First-principles data

Within HSE06+D3(BJ), monoclinic Hf3TiS2Se6 (C2/m) is found to have a computed minimum direct band gap of 0.815 eV. Within PBEsol, rhombohedral Cd7S3Te4 (R3m) (remark: doubtful: the gap is so narrow that the bands may be crossed or inverted) is found to have a computed minimum direct band gap of 0.042 eV. Mg3ZnV2O8 (R-3m) (+2.4% uniaxial strain along [0001], other dimensions held) was studied in HSE06, where its computed VBM–CBM gap equals 0.00 eV. Within evGW0@r2SCAN, BaAl2ZrO6 (P4/mmm) is found to have a computed VBM–CBM gap of 3.23 eV. Within HSE06, tetragonal Hf4Fe3Rh (P4/mmm) (remark: doubtful) is found to have an E_f of -0.29 eV per atom. VAu (P4/mmm) (-3% uniaxial strain along [001]) was studied in OFR2, where its atomic volume equals 14.9 Å³/atom. Within MACE-MPA-0 (machine-learned potential), monoclinic Cd2Hg3S2Te3 (Cm) is found to have an atomic volume of 32.6 Å³/atom. triclinic C16H30Si2 (P-1) (at 2 GPa) was studied in HSE06+D3(BJ) (remark: without LO-TO splitting), where its highest optical phonon frequency at Γ equals 3187 cm^-1. Within PBEsol, tetragonal La2Li3AlPb4 (P-4m2) is found to have an E_f of -0.46 eV per atom. Within HSEsol, tetragonal HfHgGa2 (P4/mmm) is found to have a computed VBM–CBM gap of 0.00 eV. trigonal Zr3Se2Te4 (P-3m1) was studied in LDA, where its atomic volume equals 26.8 Å³/atom. γ′-Ni3Al (under biaxial strain of +2% in the (001) plane, other dimensions fixed) was studied in PBEsol, where its computed VBM–CBM gap equals 0.00 eV. In the lab, unstrained Ni3Al (Cu3Au type, Pm-3m) shows a band gap of 0 eV (a metal, no gap). Within MACE-MPA-0 (machine-learned potential), LaZn2GaAl (Imm2) (+1% biaxial strain in the (001) plane, other dimensions held) is found to have an energy relative to the unstrained structure of 1.867 meV atom⁻¹ and a ⟨σ_∥⟩ (tension positive) of 1.460 GPa. Within rigid-ion Morse (force field), rhombohedral AlFeO3 (R-3c) is found to have a lowest q = 0 optical phonon frequency ν_opt (minus sign if imaginary) of -240.2 cm^-1. rutile TiO2 (P42/mnm) was studied in r²SCAN, where its polycrystalline shear modulus in the Voigt-Reuss-Hill approximation equals 118.8 GPa, its Hill-averaged Young's modulus equals 304.9 GPa, its energy difference ΔE with respect to the Pbcn phase equals 3.69 meV atom⁻¹ and its ν (Hill average) equals 0.283. Experiment gives TiO2 (P42/mnm) a shear modulus of 112.04 GPa (rutile, single crystal, 298 K, Hill average from single-crystal constants, ultrasonic pulse), a Young's modulus of 283 GPa (rutile, ceramic) and a Poisson's ratio of 0.28 (rutile). Within r2SCAN+rVV10, orthorhombic ordered VS0.5Se1.5 (Pmm2) is found to have a magnetic moment of 0.33 μ_B/atom. Within PBEsol, tetragonal Pb4ZnS5 (I4) is found to have an atomic volume of 24.0 Å³/atom. Mo3Rh2Cu3 (R32) was studied in r²SCAN, where its atomic volume equals 13.9 Å³/atom. trigonal MoIrCuAl5 (P3m1) was studied in PET-OMat-S (machine-learned potential), where its elastic constant C44 equals 53.92 GPa, its ν (Hill average) equals 0.351, its aggregate compressional wave velocity V_P equals 5.414 km/s, its polycrystalline shear wave velocity equals 2.593 km/s and its elastic Debye temperature θ_D equals 348.6 K. rhombohedral Ti2BiAs (R-3m) was studied in r²SCAN, where its ρ equals 7.806 g cm⁻³, its mean nearest-neighbor separation equals 2.637 Å, its lattice constant a equals 3.785 Å, its c-axis length equals 19.52 Å and its mean Ti-site bond distance (CN = 3) equals 2.536 Å. orthorhombic Ti3MoSi4 (Pmmm) (-1.5% biaxial strain parallel to (001)) was studied in PET-MAD-S 1.6 (machine-learned potential), where its atomic volume equals 14.2 Å³/atom. AgMgPS2O2 (C2) was studied in SG4 (remark: doubtful), where its hole conductivity effective mass (directional harmonic mean) equals 1.764 m_0. cubic pyrochlore Ca2Ta2O7 was studied in LAK, where its hole conductivity effective mass (directional harmonic mean) equals 1.777 m_0. monoclinic C5FeSe5 (C2/c) was studied in rVV10, where its lowest q = 0 optical phonon frequency ν_opt (minus sign if imaginary) equals 19.02 cm^-1.